Simulation summary

| Formula | Space group | System | lab value | Theory | Remark | Result |
|---|---|---|---|---|---|---|
| LaCdIn5 | P4/mmm | - | - | HSE06 | - | lowest zone-center optical phonon frequency (negative if imaginary) 35.91 cm⁻¹ |
| TiTaCo5Pt | Pmm2 | - | - | r2SCAN | - | E_f -0.23 eV atom⁻¹ |
| tetragonal magnesium scandium selenide | #82 | - | - | PET-OMat-S+D3(BJ) (machine-learned potential) | without LO-TO splitting | highest Γ-point phonon frequency 297 cm⁻¹ |
| tetragonal USn3 | #123 | biaxially strained by +1.5% in the (110) plane | unstrained USn3 (Pm-3m): density 10 g/cm³ (X-ray diffraction) | PBEsol | - | a-axis length 4.574 Å; lattice parameter c 4.610 Å; density ρ 10.23 g/cm^3; ⟨d_NN⟩ 3.196 Å; minimum first-shell distance around Sn 3.196 Å; longest Sn bond length in the first coordination shell 3.272 Å |
| orthorhombic Fe4Co2PtNi3 | #38 | - | - | PBEsol | - | total magnetic moment per atom 1.57 μ_B/atom |
| In5Al3PSb7 | Pmm2 | - | - | HSE06 | - | computed minimum vertical band gap 0.605 eV |
| orthorhombic Au2TeS | #36 | - | - | HSEsol | - | computed E_gap 0.00 eV |
| tetragonal Cs2SeCl2Br4 | #139 | - | - | MACE-MPA-0+D3(BJ) (machine-learned potential) | - | lowest zone-center optical phonon frequency (negative if imaginary) 33.16 cm⁻¹ |
| tetragonal Re6IrCo | #123 | - | - | r2SCAN | - | DOS within ~0.2 eV of E_F 0.753 states/eV per atom |
| orthorhombic WMn2B4 | #71 | +4.5% biaxial (010) strain at constant perpendicular cell length | - | MACE-MPA-0 (machine-learned potential) | - | ΔE vs. the undeformed cell 65.13 meV atom⁻¹; mean in-plane stress (negative in compression) 25.23 GPa |
| rhombohedral Ru2Ge3 | #167 | +1% biaxial (10-10) strain at constant perpendicular cell length | - | HSE06 | - | ⟨d_NN⟩ 2.412 Å; minimum first-shell distance around Ge 2.410 Å; longest Ge bond length in the first coordination shell 2.521 Å |
| monoclinic Zn2HfZrN4 | #10 | - | - | HSE06 | - | lowest zone-center optical phonon frequency (negative if imaginary) 55.39 cm⁻¹ |
| orthorhombic Y2ZnIn | #38 | - | - | BEEF-vdW | - | DOS within ~0.2 eV of E_F 1.043 states/eV per atom; Fermi-surface average of v_F 2.729 10⁵ m/s; relative energy E_rel (reference: P4/mmm structure) 72.74 meV atom⁻¹ |
| tetragonal Na3SeO4F | #140 | - | - | r2SCAN | - | V/N 12.7 Å³ per atom |
| BaZrO3 | I4/mcm | +4.5% shear strain between [100] and [001] | - | HSE06 | - | photon energy at which the absorption coefficient reaches 10 μm⁻¹ 5.392 eV; power reflection coefficient at 589 nm 13.30 %; RI at 589 nm 2.148; optical extinction coefficient at a wavelength of 589 nm 0.000; RI at 193 nm 2.781; optical extinction coefficient at a wavelength of 193 nm 0.596 |
| rhombohedral Ti3Ge2SiN8 | #160 | - | - | SevenNet-0 (machine-learned potential) | without LO-TO splitting | highest Γ-point phonon frequency 782 cm⁻¹ |